Simulation summary

P$_2$O$_5$ [No. 43]; r2SCAN+rVV10; ρ: 2.74 g cm⁻³; cohesion energy: 5.20 eV/atom; vs expt.: density 2.7 g/cm³ (orthorhombic); P2O5 (phase not stated): cohesive energy 3385.8 kJ/mol (atomization enthalpy from thermochemical formation enthalpies)
CuLiSe [No. 129]; r²SCAN; ρ: 4.99 g cm⁻³; cohesion energy: 3.38 eV/atom
2H-CuYO$_2$ [No. 194]; r²SCAN; ρ: 5.00 g cm⁻³; energy relative to competing phases: 20 meV per atom; cohesion energy: 6.02 eV/atom
CdSc2Te4 [Fd-3m]; r2SCAN+rVV10; ρ: 5.35 g cm⁻³; cohesion energy: 3.99 eV/atom
Ca2FeCrO6 [P21/c]; r²SCAN; ρ: 4.47 g cm⁻³; energy relative to competing phases: 70 meV per atom; cohesion energy: 5.39 eV/atom; density of states at the Fermi energy: 0.09 per eV per atom
W2B [I4/mcm]; PBE; ρ: 16.86 g cm⁻³; cohesion energy: 7.94 eV/atom; density of states at the Fermi energy: 0.60 per eV per atom; vs expt.: density 17.13 g/cm³ (X-ray density)
KAgAuP3 [Cc]; r2SCAN+rVV10; ρ: 5.74 g cm⁻³; energy relative to competing phases: 60 meV per atom; cohesion energy: 3.35 eV/atom
Mn2Ge [P63/mmc]; r²SCAN; ρ: 7.00 g cm⁻³; cohesion energy: 3.60 eV/atom; density of states at the Fermi energy: 0.411 per eV per atom
Bi$_2$Pb$_2$O$_4$Te [No. 141]; r2SCAN+rVV10; ρ: 7.87 g cm⁻³; energy relative to competing phases: 79 meV per atom; cohesion energy: 3.86 eV/atom
VLi$_9$As$_4$ [No. 35]; PBE; ρ: 3.04 g cm⁻³; energy relative to competing phases: 79 meV per atom; cohesion energy: 2.88 eV/atom; density of states at the Fermi energy: 0.26 per eV per atom
Cd$_2$CaSb$_2$ [No. 164]; PBE; ρ: 5.72 g cm⁻³; energy relative to competing phases: -44 meV per atom; cohesion energy: 2.23 eV/atom
Mn$_4$LuSi$_2$ [No. 136]; r²SCAN; ρ: 6.95 g cm⁻³; energy relative to competing phases: -14 meV per atom; cohesion energy: 4.25 eV/atom; density of states at the Fermi energy: 0.49 per eV per atom
TlRbO$_2$ [No. 122]; r²SCAN; ρ: 6.66 g cm⁻³; energy relative to competing phases: 40 meV per atom; cohesion energy: 3.21 eV/atom
AlSeBr [No. 14]; r2SCAN+D4; ρ: 3.66 g cm⁻³; energy relative to competing phases: -25 meV per atom; vs expt.: AlSeBr (monoclinic, P21/m): density 2.98 g/cm³
CrMoO(PO4) [C2/c]; r2SCAN+rVV10; ρ: 4.60 g cm⁻³; energy relative to competing phases: 161 meV per atom; cohesion energy: 5.57 eV/atom
Gd$_2$CBr [No. 194]; r2SCAN+rVV10; ρ: 7.96 g cm⁻³; energy relative to competing phases: -59 meV per atom; cohesion energy: 5.59 eV/atom; density of states at the Fermi energy: 0.25 per eV per atom
MnSO4 [Cmcm]; r2SCAN+U; ρ: 3.44 g cm⁻³; energy relative to competing phases: -140 meV per atom; vs expt.: density 3.47 g/cm³ (α, X-ray density, from lattice constants)
scheelite-type RbTcO4 [I41/a]; r²SCAN; ρ: 3.66 g cm⁻³; energy relative to competing phases: -154 meV per atom; cohesion energy: 4.91 eV/atom
BeMn$_4$W$_2$B$_2$ [No. 140]; r²SCAN; ρ: 10.32 g cm⁻³; cohesion energy: 5.20 eV/atom; density of states at the Fermi energy: 0.30 per eV per atom
KRh(CN)2 [Amm2]; r²SCAN; ρ: 3.22 g cm⁻³; cohesion energy: 5.42 eV/atom
Ba$_4$LiN$_3$ [No. 160]; rev-vdW-DF2; ρ: 5.14 g cm⁻³; energy relative to competing phases: 91 meV per atom; density of states at the Fermi energy: 0.50 per eV per atom
Ni2GaAl [Fm-3m]; r²SCAN; ρ: 7.53 g cm⁻³; energy relative to competing phases: 18 meV per atom; cohesion energy: 4.46 eV/atom; density of states at the Fermi energy: 0.41 per eV per atom
CuCaSr [No. 62]; r²SCAN; ρ: 3.28 g cm⁻³; energy relative to competing phases: 85 meV per atom; cohesion energy: 2.58 eV/atom; density of states at the Fermi energy: 0.68 per eV per atom
ZrCl3 [P-1]; r2SCAN+D4; ρ: 3.30 g cm⁻³; energy relative to competing phases: 40 meV per atom; vs expt.: ZrCl3 (phase not stated): density 3.05 g/cm³
ordered Ge$_{0.5}$Si$_{0.5}$H$_3$ [No. 160]; r2SCAN+D4; ρ: 1.68 g cm⁻³; energy relative to competing phases: 68 meV per atom
ScCsSe$_2$ [No. 194]; r2SCAN+rVV10; ρ: 4.86 g cm⁻³; energy relative to competing phases: -32 meV per atom; cohesion energy: 4.47 eV/atom
ordered Cs$_{0.5}$Rb$_{0.5}$CrBr$_3$ [No. 9]; r2SCAN+rVV10; ρ: 4.33 g cm⁻³; energy relative to competing phases: 1 meV per atom; cohesion energy: 3.24 eV/atom
Pt$_2$CeSiP [No. 129]; PBE; ρ: 10.95 g cm⁻³; energy relative to competing phases: 42 meV per atom; cohesion energy: 5.74 eV/atom; density of states at the Fermi energy: 1.12 per eV per atom
CoLiPO$_4$ [No. 7]; r2SCAN+U; ρ: 3.27 g cm⁻³; energy relative to competing phases: 37 meV per atom
UCaBa$_2$O$_6$ [No. 225]; r2SCAN+U; ρ: 6.54 g cm⁻³; energy relative to competing phases: 27 meV per atom
TlCdBr3 [Pnma]; r2SCAN+rVV10; ρ: 6.28 g cm⁻³; energy relative to competing phases: -16 meV per atom; cohesion energy: 2.66 eV/atom
Sr$_2$SiO$_4$ [No. 139]; PBE; ρ: 5.14 g cm⁻³; energy relative to competing phases: 236 meV per atom; cohesion energy: 5.67 eV/atom; vs expt.: Sr2SiO4 (phase not stated): density 4.5 g/cm³